First-principles data

Task: estimate the DFT-PBE result for a free-standing 2D crystal of ordered AlTe0.25Se0.5S0.25 (remark: doubtful).
Answer: ionization energy 5.5 eV